Task: estimate the PET-OMat-S (machine-learned potential) result for ZnHg$_5$Te$_6$ (I222) (remark: doubtful: the cell and its end members may not have kept one structure).
Answer: ΔE$_{mix}$ vs. P6422 ZnTe and P6422 HgTe 1.895 meV atom⁻¹